Calculated properties

compound & space group & case & theory & result \\
\hline
ZnBe4Se5 & R3m & (11-20) slab & DFT-r2SCAN & surface energy 0.46 J/m2 \\
Cu5TaO6 & P-1 & - & r2SCAN+U & cell volume per atom 12.0 Å³ per atom \\
BaMg2N2 & P-3m1 & (0001) slab & DFT-r2SCAN & surface energy 0.67 J/m2 \\
Cu2TiTe3 & Imm2 & - & DFT-HSE06 & calculated energy band gap 1.04 eV \\